First-principles data

| Compound | Space group | Case | Theory | Remark | Result |
|---|---|---|---|---|---|
| RhSi | P2<sub>1</sub>3, no. 198 | V_Rh-V_Si divacancy | PBEsol | the same calculation in r2SCAN missed its lab check on diffusion in compounds | effective formation energy at 300 °C and exact stoichiometry 2.45 eV |
| PtAl | P2<sub>1</sub>3, no. 198 | substitutional Al on the Pt sublattice paired with a single Pt vacancy | PBEsol | the same calculation in r2SCAN missed its lab check on diffusion in compounds | effective formation energy at 300 °C and exact stoichiometry 3.74 eV |
| W<sub>5</sub>Si<sub>3</sub> | I4/mcm, no. 140 | substitutional Si on the W sublattice paired with a single W vacancy | RPBE | the same calculation in r2SCAN missed its lab check on diffusion in compounds | effective formation energy at 300 °C and exact stoichiometry 2.39 eV |
| the Al vacancy on Al-terminated D023 Al3Zr(103) | - | ideal cut, lowest-energy termination | RPBE | not checked against measurements; this ideal face wouldn't be stable in equilibrium | E<sub>form</sub>^eff (T = 300 °C, vs. bulk crystal at exact stoichiometry) -0.21 eV |
| VSi<sub>2</sub> | P6<sub>2</sub>22, no. 180 | silicon vacancy | PBEsol | the same calculation in r2SCAN missed its lab check on diffusion in compounds | effective formation energy at 300 °C and exact stoichiometry 2.21 eV |
| NbSi<sub>2</sub> | P6<sub>2</sub>22, no. 180 | V_Nb-V_Si divacancy | PBEsol | the same calculation in r2SCAN missed its lab check on diffusion in compounds | effective formation energy at 300 °C and exact stoichiometry 4.81 eV |
| Al<sub>2</sub>Lu | Fd-3m, no. 227 | lutetium interstitial | r²SCAN | not checked against measurements; its lowest form is Lu on Al's site plus Al interstitial | effective formation energy at 300 °C and exact stoichiometry 4.99 eV; pairing energy (Lu on Al's site and Al interstitial, positive if bound) 0.83 eV |
| RuAl | Pm-3m, no. 221 | aluminum vacancy | r²SCAN | this method missed its lab check on diffusion in compounds; its lowest form is Ru vacancy plus Ru on Al's site; uses lower magnetic states in which it wasn't relaxed | effective formation energy at 300 °C and exact stoichiometry 2.51 eV |
| NiAl | Pm-3m, no. 221 | aluminum interstitial | RPBE | not checked against measurements; its lowest form is Al on Ni's site plus Ni interstitial | effective formation energy at 300 °C and exact stoichiometry 5.00 eV; pairing energy (Al on Ni's site and Ni interstitial, positive if bound) 0.57 eV |
| niobium adatom on the aluminum-terminated (001) face of D022-type Al<sub>3</sub>Nb | - | ideal cut, lowest-energy termination | r²SCAN | not checked against measurements; its lowest form is Nb on Al's site plus Al adatom; uses lower magnetic states in which it wasn't relaxed; this ideal face wouldn't be stable in equilibrium | E<sub>form</sub>^eff (T = 300 °C, vs. bulk crystal at exact stoichiometry) 0.97 eV |
| YSi | Cmcm | interstitial Y | PBEsol | not checked against measurements | effective formation energy at 300 °C and exact stoichiometry 6.17 eV |
| the Al vacancy on Al/Y-terminated D019 Al3Y(0001) | - | ideal cut | PBEsol | not checked against measurements; this ideal face wouldn't be stable in equilibrium | E<sub>form</sub>^eff (T = 300 °C, vs. bulk crystal at exact stoichiometry) 0.56 eV |
| Al_ad on Al-terminated OsAl(111) (CsCl type) | - | ideal cut, lowest-energy termination | r²SCAN | not checked against measurements; this ideal face wouldn't be stable in equilibrium; uses lower magnetic states in which it wasn't relaxed | E<sub>form</sub>^eff (T = 300 °C, vs. bulk crystal at exact stoichiometry) -1.03 eV |
| Al<sub>4</sub>Ca | I4/mmm, no. 139 | aluminum vacancy | r²SCAN | this method missed its lab check on diffusion in compounds | effective formation energy at 300 °C and exact stoichiometry 0.67 eV |
| Re<sub>2</sub>Al | I4/mmm, no. 139 | rhenium vacancy | RPBE | the same calculation in r2SCAN missed its lab check on diffusion in compounds | effective formation energy at 300 °C and exact stoichiometry 2.42 eV |
| single Si vacancy at the mixed Si/Zr-terminated ZrSi(001) surface (CrB type) | - | ideal cut | PBEsol | not checked against measurements; may depend on the cell's size; this ideal face wouldn't be stable in equilibrium | E<sub>form</sub>^eff (T = 300 °C, vs. bulk crystal at exact stoichiometry) 1.71 eV |
| LuSi | Cmcm, no. 63 | lutetium vacancy | r²SCAN | this method missed its lab check on diffusion in compounds | effective formation energy at 300 °C and exact stoichiometry 2.11 eV |
| vacancy on the Al sublattice at the Al/Zr-terminated (110) facet of L1_2-type Zr<sub>3</sub>Al | - | ideal cut, lowest-energy termination | PBEsol | not checked against measurements; this ideal face wouldn't be stable in equilibrium | E<sub>form</sub>^eff (T = 300 °C, vs. bulk crystal at exact stoichiometry) 0.08 eV |
| Al<sub>2</sub>Sc | Fd-3m, no. 227 | aluminum vacancy | PBEsol | the same calculation in r2SCAN missed its lab check on diffusion in compounds | effective formation energy at 300 °C and exact stoichiometry 1.51 eV |
| the Si vacancy on Si-terminated fluorite CoSi2(111) | - | ideal cut, lowest-energy termination | PBEsol | not checked against measurements; this ideal face wouldn't be stable in equilibrium | E<sub>form</sub>^eff (T = 300 °C, vs. bulk crystal at exact stoichiometry) 1.46 eV |
| Al3Sc | Pm-3m | Sc on Al's site paired with one Al vacancy | r²SCAN | this method missed its lab check on diffusion in compounds | effective formation energy at 300 °C and exact stoichiometry 2.99 eV |
| aluminum adatom on the aluminum-terminated (0001) face of Zr<sub>4</sub>Al<sub>3</sub> (P6/mmm) | - | ideal cut, lowest-energy termination | PBEsol | not checked against measurements; uses lower magnetic states in which it wasn't relaxed | E<sub>form</sub>^eff (T = 300 °C, vs. bulk crystal at exact stoichiometry) 1.39 eV |
| single Al vacancy at the mixed Al/Rh-terminated RhAl(211) surface (CsCl type) | - | ideal cut | RPBE | not checked against measurements; this ideal face wouldn't be stable in equilibrium | E<sub>form</sub>^eff (T = 300 °C, vs. bulk crystal at exact stoichiometry) 1.03 eV |
| CuAl<sub>2</sub> | I4/mcm, no. 140 | substitutional Cu on the Al sublattice paired with a single Al vacancy | PBEsol | the same calculation in r2SCAN missed its lab check on diffusion in compounds | effective formation energy at 300 °C and exact stoichiometry 2.00 eV |
| Mo<sub>3</sub>Al | Pm-3n, no. 223 | aluminum interstitial | r²SCAN | not checked against measurements | effective formation energy at 300 °C and exact stoichiometry 7.15 eV |
| Al<sub>6</sub>Re | Cmcm, no. 63 | aluminum interstitial | r²SCAN | not checked against measurements | effective formation energy at 300 °C and exact stoichiometry 1.29 eV |
| RuSi | Pm-3m, no. 221 | ruthenium vacancy | RPBE | the same calculation in r2SCAN missed its lab check on diffusion in compounds | effective formation energy at 300 °C and exact stoichiometry 0.66 eV |
| atomic silicon adsorbed on the Si-terminated (021) surface of ZrSi<sub>2</sub> in the C49 structure | - | top atoms shifted to the lowest form found in the cut's own cell | PBEsol | not checked against measurements; uses lower magnetic states in which it wasn't relaxed | E<sub>form</sub>^eff (T = 300 °C, vs. bulk crystal at exact stoichiometry) 0.22 eV |
| Ni vacancy on Ni-terminated δ-Ni2Si(100) | - | ideal cut, lowest-energy termination | RPBE | not checked against measurements | E<sub>form</sub>^eff (T = 300 °C, vs. bulk crystal at exact stoichiometry) 0.16 eV |
| Ni<sub>2</sub>Al<sub>3</sub> | P-3m1, no. 164 | V_Ni-V_Al divacancy | r²SCAN | this method missed its lab check on diffusion in compounds | effective formation energy at 300 °C and exact stoichiometry 3.14 eV |
| AuAl | P2<sub>1</sub>/m, no. 11 | aluminum vacancy, cell with β = 92° | RPBE | the same calculation in r2SCAN missed its lab check on diffusion in compounds | effective formation energy at 300 °C and exact stoichiometry 0.67 eV |
| the Si adatom on Si-terminated I4/mmm Pt2Si(001) | - | ideal cut, lowest-energy termination | PBEsol | not checked against measurements; this ideal face wouldn't be stable in equilibrium | E<sub>form</sub>^eff (T = 300 °C, vs. bulk crystal at exact stoichiometry) 1.91 eV |